Calculated properties

Crystal	Space group	System	Theory	Remark	Result
hexagonal CrSi₂	-	Ru substitutional on Si, 1 in 18	hybrid DFT (HSE06)	-	substitutional energy 2.74 eV
antiperovskite Cr3GaN	Pm-3m	O substituting for N, 1 in 8	DFT (LDA)	-	N(E) within ~0.4 eV of EF 1.081 states/eV per atom
SnSb2Te4	R-3m	Nb substituting for Sb, 1 in 8	DFT-PBEsol	-	total spin moment per cell 2 μB; highest spin moment of any atom 1.965 μB
IrCaP	I4₁md, No. 109	-	DFT-PBEsol	-	N(E) within ~0.2 eV of EF 0.412 states/eV per atom; G_VRH 41.40 GPa; Hill-averaged Young's modulus 111.8 GPa; c11 170.5 GPa; c12 70.29 GPa; c13 111.5 GPa
MoNbV₂Te₈	Pmm2, No. 25	Sn substitutional on vanadium (site 1 of 2), 1 in 4	hybrid DFT (HSE06)	doubtful	total spin moment per cell 6.316 μB
YMg₂Si₂	P2/m, No. 10	Sb substitutional on Si, 1 in 12	hybrid DFT (HSE06)	-	N(E) within ~0.4 eV of EF 0.270 states/eV per atom
NiRhFeMo	I4̄m2, No. 119	-	PET-OMat-S (machine-learned potential)	-	bulk modulus B 206 GPa
(100) La₃GeN surface	P4/mbm, No. 127	10.5 Å film	DFT-PBEsol	-	N(E) within ~0.2 eV of EF 0.802 states/eV per atom